First-principles data

At the PET-OMat-S+D3(BJ) (machine-learned potential) level, KNa2TlBr2Cl2 (P2/m) shows a shear modulus (Hill average) of 10.52 GPa, a Young's modulus (Hill average) of 27.12 GPa, a highest zone-centre vibration of the computed cell of 187.5 cm⁻¹, an energy of mixing from KNa2TlCl4 and KNa2TlBr4 in the P2/m structure of 10.74 meV/atom, a Poisson's ratio (Hill average) of 0.289 and a longitudinal speed of sound in a polycrystal of 3.067 km/s.
According to MACE-MPA-0 (machine-learned potential), Cd2PtO4 (#55) has a shear modulus (Hill average) of 38.07 GPa, a Young's modulus (Hill average) of 102.7 GPa, a Poisson's ratio (Hill average) of 0.348, a longitudinal speed of sound in a polycrystal of 4.288 km/s, a transverse speed of sound in a polycrystal of 2.068 km/s and an elastic Debye temperature of 295.2 K.
According to PET-OMAD-S (machine-learned potential), HgPb2Br4 (#12) has a shear modulus (Hill average) of 4.17 GPa, a Young's modulus (Hill average) of 10.68 GPa, a Poisson's ratio (Hill average) of 0.281, a longitudinal speed of sound in a polycrystal of 1.521 km/s, a transverse speed of sound in a polycrystal of 0.840 km/s and an elastic Debye temperature of 83.24 K.
At the GGA-PBEsol level, Rb2Te5 (C2/m) shows a shear modulus (Hill average) of 8.94 GPa, a Young's modulus (Hill average) of 23.22 GPa, a Poisson's ratio (Hill average) of 0.299, a longitudinal speed of sound in a polycrystal of 2.478 km/s, a transverse speed of sound in a polycrystal of 1.328 km/s and an elastic Debye temperature of 131.5 K.